Simulation summary

## MgSiO$_{3}$ (space group C2/m), (100) biaxial strain, ε = +3%
rigid-ion Morse (force field) results
strain energy E$_{s}$: 15.99 meV/atom
mean in-plane normal stress in the tension-positive convention: 8.177 GPa

## Ag2PdO2 (space group Immm), +1.2% biaxial strain in the (001) plane
DFT-PBE results
strain energy E$_{s}$: 1.954 meV/atom
mean in-plane normal stress in the tension-positive convention: 1.926 GPa

## ordered W$_{0.5}$Mo$_{0.5}$O$_{3}$ (space group P4mm), under uniaxial strain of +1.6% in the [100] direction
DFT-PBE results
strain energy E$_{s}$: 2.336 meV/atom
stress along the uniaxial loading direction (positive for tension): 3.238 GPa

## Ca$_{4}$GeN$_{4}$ (space group P2$_{1}$/c), +3% equibiaxial strain in (010), other strain components zero
PET-OMat-S (machine-learned potential) results
strain energy E$_{s}$: 16.27 meV/atom
mean in-plane normal stress in the tension-positive convention: 5.101 GPa